Task: estimate the ωB97X-D3(BJ) result for an intermediate in the gas-phase ligand-exchange reaction Ta(CH3)3Cl2 + BH3 → TaH(CH3)3Cl + BH2Cl (singlet spin state, old bonds retained alongside the new).
Answer: B-Cl bond distance (bond that forms during the reaction) 1.87 Å and B-Cl MBO (bond formed on reaction) 0.92

Q: What does ωB97X-D3(BJ) give for the insertion BCl3(g) + SiF2(g) → BCl2SiClF2(g)?
A: The r(B···Cl) in the product (cleaved bond) is 3.30 Å, the MBO of the broken B–Cl bond in the product is 0.04, the new B–Si bond length in the product is 2.00 Å, the Mayer's bond order for the new boron-silicon bond in the reaction product is 0.91, the new Si–Cl bond length in the product is 2.03 Å and the Mayer's bond order for the new silicon-chlorine bond in the reaction product is 1.21.

Task: estimate the PBE0-D3(BJ) result for gaseous BCl3(AsH3).
Answer: B-Cl bond distance, center to ligand 1.813 Å, B-As bond distance, center to ligand 2.153 Å, IAO atomic charge at the B centre -0.03 e and atoms-in-molecules (AIM) charge of the central B atom 1.84 e

Q: What does ωB97X-D3(BJ) give for an intermediate in the gas-phase ligand-exchange reaction CrO2Cl2 + BH3 → CrH(O)2Cl + BH2Cl (singlet spin state, old bonds retained alongside the new)?
A: The B-Cl bond distance (bond that forms during the reaction) is 1.88 Å and the B-Cl MBO (bond formed on reaction) is 0.80.

Task: estimate the ωB97X-D3(BJ) result for an intermediate in the gas-phase ligand-exchange reaction RhCl3 + BH3 → RhHCl2 + BH2Cl (singlet spin state, old bonds retained alongside the new).
Answer: B-Cl bond distance (bond that forms during the reaction) 1.93 Å and B-Cl MBO (bond formed on reaction) 0.81

Q: What does ωB97X-D3(BJ) give for gaseous BCl(NH3) (name: amminechloroboron)?
A: The R_B–Cl is 1.815 Å, the R_B–N is 1.696 Å and the Cl-B-N bond angle is 99 °.

Q: What does ωB97X-D3(BJ) give for gaseous BCl(NH2)2⁺ (doublet, cation of: diaminochloroborane)?
A: The R_B–Cl is 1.724 Å, the distance from central B to ligand N is 1.432 Å, the Cl-B-N bond angle is 123 ° and the nitrogen–boron–nitrogen angle is 114 °.